{"formula": "monoclinic Zr3Pd2Ga4", "sg": "C2/m", "xc": "r²SCAN", "interband part of Im ε(ω) at a photon energy of 0.5 eV": 64, "interband part of Im ε(ω) at a photon energy of 0.75 eV": 52, "interband part of Im ε(ω) at a photon energy of 1 eV": 32, "interband part of Im ε(ω) at a photon energy of 1.25 eV": 25, "interband part of Im ε(ω) at a photon energy of 1.5 eV": 22, "interband part of Im ε(ω) at a photon energy of 2 eV": 18}
{"formula": "cubic VWMoRu", "sg": "F-43m", "xc": "r²SCAN", "interband part of Im ε(ω) at a photon energy of 0.5 eV": 74, "interband part of Im ε(ω) at a photon energy of 0.75 eV": 66, "interband part of Im ε(ω) at a photon energy of 1 eV": 35, "interband part of Im ε(ω) at a photon energy of 1.25 eV": 34, "interband part of Im ε(ω) at a photon energy of 1.5 eV": 48, "interband part of Im ε(ω) at a photon energy of 2 eV": 36}
{"formula": "hexagonal SrRh6SiSb3", "sg": "P-6m2", "xc": "r²SCAN", "interband part of Im ε(ω) at a photon energy of 0.5 eV": 38, "interband part of Im ε(ω) at a photon energy of 0.75 eV": 32, "interband part of Im ε(ω) at a photon energy of 1 eV": 20, "interband part of Im ε(ω) at a photon energy of 1.25 eV": 24, "interband part of Im ε(ω) at a photon energy of 1.5 eV": 26, "interband part of Im ε(ω) at a photon energy of 2 eV": 19}
{"formula": "monoclinic Nb3TeS", "sg": "P2_1/m", "xc": "r²SCAN", "interband part of Im ε(ω) at a photon energy of 0.5 eV": 36, "interband part of Im ε(ω) at a photon energy of 0.75 eV": 26, "interband part of Im ε(ω) at a photon energy of 1 eV": 26, "interband part of Im ε(ω) at a photon energy of 1.25 eV": 25, "interband part of Im ε(ω) at a photon energy of 1.5 eV": 24, "interband part of Im ε(ω) at a photon energy of 2 eV": 21}
{"formula": "Mg5In8Sn", "sg": "I-4", "xc": "r²SCAN", "interband part of Im ε(ω) at a photon energy of 3 eV": 9.0, "interband part of Im ε(ω) at a photon energy of 5 eV": 1.6}
{"formula": "tetragonal MgNbZn6", "sg": "P4/mmm", "xc": "r²SCAN", "interband part of Im ε(ω) at a photon energy of 0.5 eV": 64, "interband part of Im ε(ω) at a photon energy of 0.75 eV": 50, "interband part of Im ε(ω) at a photon energy of 1 eV": 25, "interband part of Im ε(ω) at a photon energy of 1.25 eV": 28, "interband part of Im ε(ω) at a photon energy of 1.5 eV": 35, "interband part of Im ε(ω) at a photon energy of 2 eV": 28}
{"formula": "LaSc2Pd", "sg": "P4/mmm", "xc": "r²SCAN", "interband part of Im ε(ω) at a photon energy of 0.5 eV": 74, "interband part of Im ε(ω) at a photon energy of 0.75 eV": 66, "interband part of Im ε(ω) at a photon energy of 1 eV": 40, "interband part of Im ε(ω) at a photon energy of 1.25 eV": 31, "interband part of Im ε(ω) at a photon energy of 1.5 eV": 25, "interband part of Im ε(ω) at a photon energy of 2 eV": 20}
{"formula": "tetragonal Ba2MgAu3Ge4", "sg": "P-4m2", "xc": "r²SCAN", "interband part of Im ε(ω) at a photon energy of 0.5 eV": 56, "interband part of Im ε(ω) at a photon energy of 0.75 eV": 34, "interband part of Im ε(ω) at a photon energy of 1 eV": 22, "interband part of Im ε(ω) at a photon energy of 1.25 eV": 20, "interband part of Im ε(ω) at a photon energy of 1.5 eV": 16, "interband part of Im ε(ω) at a photon energy of 2 eV": 10}
{"formula": "RhPdAl4", "sg": "C2/m", "xc": "r²SCAN", "interband part of Im ε(ω) at a photon energy of 3 eV": 18, "interband part of Im ε(ω) at a photon energy of 5 eV": 12}
{"formula": "orthorhombic AgAu2Zn", "sg": "Cmmm", "xc": "r²SCAN", "interband part of Im ε(ω) at a photon energy of 0.5 eV": 109, "interband part of Im ε(ω) at a photon energy of 0.75 eV": 50, "interband part of Im ε(ω) at a photon energy of 1 eV": 25, "interband part of Im ε(ω) at a photon energy of 1.25 eV": 12, "interband part of Im ε(ω) at a photon energy of 1.5 eV": 8.0, "interband part of Im ε(ω) at a photon energy of 2 eV": 5.9}
{"formula": "CuAmOSe", "sg": "P4/nmm", "xc": "r²SCAN", "interband part of Im ε(ω) at a photon energy of 0.5 eV": 15, "interband part of Im ε(ω) at a photon energy of 0.75 eV": 7.2, "interband part of Im ε(ω) at a photon energy of 1 eV": 4.0, "interband part of Im ε(ω) at a photon energy of 1.25 eV": 2.9, "interband part of Im ε(ω) at a photon energy of 1.5 eV": 2.2, "interband part of Im ε(ω) at a photon energy of 2 eV": 0.96}
{"formula": "monoclinic Au8GaAl2", "sg": "C2/m", "xc": "r²SCAN", "interband part of Im ε(ω) at a photon energy of 0.5 eV": 77, "interband part of Im ε(ω) at a photon energy of 0.75 eV": 51, "interband part of Im ε(ω) at a photon energy of 1 eV": 49, "interband part of Im ε(ω) at a photon energy of 1.25 eV": 45, "interband part of Im ε(ω) at a photon energy of 1.5 eV": 30, "interband part of Im ε(ω) at a photon energy of 2 eV": 22}
{"formula": "AgSe", "sg": "C2/c", "xc": "r²SCAN", "interband part of Im ε(ω) at a photon energy of 0.5 eV": 11, "interband part of Im ε(ω) at a photon energy of 0.75 eV": 6.7, "interband part of Im ε(ω) at a photon energy of 1 eV": 8.3, "interband part of Im ε(ω) at a photon energy of 1.25 eV": 12, "interband part of Im ε(ω) at a photon energy of 1.5 eV": 14, "interband part of Im ε(ω) at a photon energy of 2 eV": 10}
{"formula": "La6PtAu5", "sg": "Immm", "xc": "r²SCAN", "interband part of Im ε(ω) at a photon energy of 0.5 eV": 47, "interband part of Im ε(ω) at a photon energy of 0.75 eV": 27, "interband part of Im ε(ω) at a photon energy of 1 eV": 21, "interband part of Im ε(ω) at a photon energy of 1.25 eV": 17, "interband part of Im ε(ω) at a photon energy of 1.5 eV": 14, "interband part of Im ε(ω) at a photon energy of 2 eV": 18}
{"formula": "orthorhombic HfTa5Nb6", "sg": "Immm", "xc": "r²SCAN", "interband part of Im ε(ω) at a photon energy of 3 eV": 17, "interband part of Im ε(ω) at a photon energy of 5 eV": 20}
{"formula": "tetragonal Pd2AuGa2", "sg": "P4/mbm", "xc": "r²SCAN", "interband part of Im ε(ω) at a photon energy of 3 eV": 10, "interband part of Im ε(ω) at a photon energy of 5 eV": 6.3}
{"formula": "hexagonal V4AuZnC2", "sg": "P-6m2", "xc": "r²SCAN", "interband part of Im ε(ω) at a photon energy of 0.5 eV": 71, "interband part of Im ε(ω) at a photon energy of 0.75 eV": 55, "interband part of Im ε(ω) at a photon energy of 1 eV": 45, "interband part of Im ε(ω) at a photon energy of 1.25 eV": 33, "interband part of Im ε(ω) at a photon energy of 1.5 eV": 30, "interband part of Im ε(ω) at a photon energy of 2 eV": 30}
{"formula": "hexagonal AcPd3Au2", "sg": "P6/mmm", "xc": "r²SCAN", "interband part of Im ε(ω) at a photon energy of 0.5 eV": 26, "interband part of Im ε(ω) at a photon energy of 0.75 eV": 27, "interband part of Im ε(ω) at a photon energy of 1 eV": 25, "interband part of Im ε(ω) at a photon energy of 1.25 eV": 28, "interband part of Im ε(ω) at a photon energy of 1.5 eV": 25, "interband part of Im ε(ω) at a photon energy of 2 eV": 21}
{"formula": "hexagonal NdRhSn", "sg": "P-62m", "xc": "r²SCAN", "interband part of Im ε(ω) at a photon energy of 0.5 eV": 42, "interband part of Im ε(ω) at a photon energy of 0.75 eV": 26, "interband part of Im ε(ω) at a photon energy of 1 eV": 22, "interband part of Im ε(ω) at a photon energy of 1.25 eV": 22, "interband part of Im ε(ω) at a photon energy of 1.5 eV": 20, "interband part of Im ε(ω) at a photon energy of 2 eV": 20}
{"formula": "orthorhombic Y3Pd4Si4", "sg": "Immm", "xc": "r²SCAN", "interband part of Im ε(ω) at a photon energy of 3 eV": 6.6, "interband part of Im ε(ω) at a photon energy of 5 eV": 8.1}
{"formula": "rhombohedral Sr5InAl8", "sg": "R-3m", "xc": "r²SCAN", "interband part of Im ε(ω) at a photon energy of 3 eV": 13, "interband part of Im ε(ω) at a photon energy of 5 eV": 4.6}
{"formula": "monoclinic Zr2PdSb", "sg": "P2_1/m", "xc": "r²SCAN", "interband part of Im ε(ω) at a photon energy of 3 eV": 15, "interband part of Im ε(ω) at a photon energy of 5 eV": 10}
{"formula": "Ni3Te2", "sg": "R32", "xc": "r²SCAN", "interband part of Im ε(ω) at a photon energy of 0.5 eV": 44, "interband part of Im ε(ω) at a photon energy of 0.75 eV": 54, "interband part of Im ε(ω) at a photon energy of 1 eV": 45, "interband part of Im ε(ω) at a photon energy of 1.25 eV": 30, "interband part of Im ε(ω) at a photon energy of 1.5 eV": 30, "interband part of Im ε(ω) at a photon energy of 2 eV": 16}
{"formula": "Ag3Zn3In", "sg": "P63/m", "xc": "r²SCAN", "interband part of Im ε(ω) at a photon energy of 0.5 eV": 129, "interband part of Im ε(ω) at a photon energy of 0.75 eV": 59, "interband part of Im ε(ω) at a photon energy of 1 eV": 30, "interband part of Im ε(ω) at a photon energy of 1.25 eV": 16, "interband part of Im ε(ω) at a photon energy of 1.5 eV": 13, "interband part of Im ε(ω) at a photon energy of 2 eV": 21}
{"formula": "cubic Mo3Ru2N", "sg": "P4_132", "xc": "r²SCAN", "interband part of Im ε(ω) at a photon energy of 3 eV": 27, "interband part of Im ε(ω) at a photon energy of 5 eV": 12}
{"formula": "hexagonal Sc3NiIn5", "sg": "P-62m", "xc": "r²SCAN", "interband part of Im ε(ω) at a photon energy of 0.5 eV": 46, "interband part of Im ε(ω) at a photon energy of 0.75 eV": 34, "interband part of Im ε(ω) at a photon energy of 1 eV": 26, "interband part of Im ε(ω) at a photon energy of 1.25 eV": 28, "interband part of Im ε(ω) at a photon energy of 1.5 eV": 30, "interband part of Im ε(ω) at a photon energy of 2 eV": 18}
{"formula": "BaAg2GeAs", "sg": "I4mm", "xc": "r²SCAN", "interband part of Im ε(ω) at a photon energy of 0.5 eV": 8.3, "interband part of Im ε(ω) at a photon energy of 0.75 eV": 7.9, "interband part of Im ε(ω) at a photon energy of 1 eV": 7.9, "interband part of Im ε(ω) at a photon energy of 1.25 eV": 9.8, "interband part of Im ε(ω) at a photon energy of 1.5 eV": 15, "interband part of Im ε(ω) at a photon energy of 2 eV": 12}
{"formula": "hexagonal Fe6GaGe", "sg": "P-6m2", "xc": "r²SCAN", "interband part of Im ε(ω) at a photon energy of 3 eV": 14, "interband part of Im ε(ω) at a photon energy of 5 eV": 7.3}
{"formula": "orthorhombic Mg5PdAu6", "sg": "Immm", "xc": "r²SCAN", "interband part of Im ε(ω) at a photon energy of 3 eV": 5.6, "interband part of Im ε(ω) at a photon energy of 5 eV": 3.3}
{"formula": "HfZrAuIn", "sg": "P4mm", "xc": "r²SCAN", "interband part of Im ε(ω) at a photon energy of 0.5 eV": 64, "interband part of Im ε(ω) at a photon energy of 0.75 eV": 44, "interband part of Im ε(ω) at a photon energy of 1 eV": 40, "interband part of Im ε(ω) at a photon energy of 1.25 eV": 29, "interband part of Im ε(ω) at a photon energy of 1.5 eV": 21, "interband part of Im ε(ω) at a photon energy of 2 eV": 12}
{"formula": "tetragonal ScTiZn2", "sg": "P4/mmm", "xc": "r²SCAN", "interband part of Im ε(ω) at a photon energy of 3 eV": 11, "interband part of Im ε(ω) at a photon energy of 5 eV": 6.2}
{"formula": "hexagonal Ta2Fe3Sn", "sg": "P6_3/mmc", "xc": "r²SCAN", "interband part of Im ε(ω) at a photon energy of 3 eV": 14, "interband part of Im ε(ω) at a photon energy of 5 eV": 9.2}